Computed values

When Ag2CoInPd (P3m1) (+2.4% biaxial strain in (0001), no Poisson relaxation) is calculated with r2SCAN+rVV10, the theoretical band-gap energy is 0.00 eV.
When Cd2O4Rb2Sr (C2/m) (using the Rb2BaCd2O4 cell parameters) is calculated with LDA, the theoretical band-gap energy is 1.24 eV.
When ordered Zr0.5Ti0.5S3 (Pm) (shear strain of +5.4% between the [010] and [001] directions) is calculated with DD-RSH-CAM, the theoretical band-gap energy is 1.62 eV.
When Cl4KO2RbRu (I-4m2) is calculated with M06-2X, the theoretical band-gap energy is 6.07 eV.
When MnTa5 (P4/mmm) is calculated with GGA-PBEsol, the theoretical band-gap energy is 0.00 eV.
When Hf2Ti2CN (Cmmm) is calculated with HSE06, the theoretical band-gap energy is 0.00 eV.
We ran r²SCAN on cobaltous sulfide (P6_3/mmc) (using the TaS cell parameters) and found that its theoretical band-gap energy is 0.00 eV.
Measurements on unstrained CuO2Sc (phase not stated) find an optical gap of 3.3 eV. When 2H-CuO2Sc (P6_3/mmc) (ε = +2% along [0001], all other strain components zero) is calculated with LDA, the theoretical band-gap energy is 2.29 eV.
We ran DD-r2SCANH on ordered ZnGeP1.5Sb0.5 (C2) (uniaxial [010] strain of -2.4%) and found that its theoretical band-gap energy is 1.34 eV.
We ran GW (G0W0 from HSE06) on Ba2O5RbTa (Immm) ((010) in-plane biaxial strain of +0.8%) and found that its theoretical band-gap energy is 4.99 eV.
When AgHfSc2 (P4/mmm) is calculated with HSE06, the theoretical band-gap energy is 0.00 eV.
When ordered Mg0.5Zn0.5Zr3O (Fm-3m) is calculated with r2SCAN+rVV10, the theoretical band-gap energy is 0.00 eV.
When Ti2Nb3N5 (P-6m2) is calculated with HSE06, the theoretical band-gap energy is 0.00 eV.
When Al4Te4BrClI2 (P1) is calculated with SCAN0, the theoretical band-gap energy is 3.52 eV.
When Co2MgMn (P4/mmm) ((001) in-plane biaxial strain of -1.5%) is calculated with r2SCAN+SOC, the theoretical band-gap energy is 0.00 eV.
When LaMn2Os2P4Y (C222) is calculated with PBEsol+DMFT, the theoretical band-gap energy is 0.00 eV.